Computed values

crystal, case, functional, remark, result
amorphous SiO2 with 4.1 OH per nm², "reaction O-H* + Si2H6 → O-SiH3* + SiH4, 1.45 nm² cell", r2SCAN+rVV10, an unconfirmed saddle; one patch of a glass that a learned potential made; the slab has a lower form, partial charge of the reacting O atom at the transition state from Bader analysis -1.55 e; partial charge of the reacting H atom at the transition state from Bader analysis 0.53 e
non-crystalline Al2O3 with 7.2 surface OH groups per square nanometer, "reaction O-[C2H5]* + MoCl5 → O-MoCl4* + [C2H5]Cl at a full inhibitor layer of iodoethane (bound by EtI + H* → C2H5* + HI; 4.5 per nm²), less one molecule per cell,, slab cell with a surface area of 1.11 nm²", r2SCAN+rVV10, one patch of a glass that a learned potential made; the slab has a lower form, partial charge of the reacting O atom at the transition state from Bader analysis -1.15 e; partial charge of the reacting C atom at the transition state from Bader analysis 0.05 e; partial charge of the reacting Mo atom at the transition state from Bader analysis 2.24 e; partial charge of the reacting Cl atom at the transition state from Bader analysis -0.52 e